Formula, Symmetry, Functional, Remark, Result
Cu₈Ni₂IrCo, No. 139, AM05, doubtful, spin polarization around the Fermi energy -23.10 %
InCd₉Sb₂, No. 164, HSE, -, ΔHf 0.04 eV atom⁻¹